alpha-cristobalite SiO2 (101) surface, single silanol coverage 4.9 /nm², reaction Hf-O-H* + SiH3(NiPr2) → Hf-O-SiH3* + HNiPr2 (next cycle's ligand exchange; following O-H* + HfCl4 → O-HfCl3* + HCl and then O-HfCl3* + H2O → O-HfCl2(OH)* + HCl and then O-HfCl2(OH)* + H2O → O-HfCl(OH)2* + HCl and then O-HfCl(OH)2* + H2O → O-Hf(OH)3* + HCl; the grafted Hf is bonded to one O and one OH of the surface), surface cell area 1.63 nm² by HSE06-D3(BJ)//r2SCAN+rVV10 (remark: r2SCAN+rVV10 missed its lab check on barriers) -> transition-state energy relative to the adsorbed state 0.40 eV, ΔE‡ measured from the infinitely separated reactants -0.44 eV, reverse barrier height with respect to the products in their adsorbed state 1.04 eV, Ea,overall incl. desorption (largest energy increase from any state to a later one) 0.75 eV
otherwise adsorbate-free Si(001)-2×1 at +1.5% in-plane strain, reaction Cl* + H* → HCl(g) (recombinative desorption) at the two atoms of one dimer (Si-Cl and Si-H), surface cell area 2.44 nm² by HSE06-D3(BJ)//r2SCAN+rVV10 (remark: r2SCAN+rVV10 missed its lab check on barriers; a lower path may exist; no saddle was found) -> activation energy 2.86 eV, Ea,overall incl. desorption (largest energy increase from any state to a later one) 2.86 eV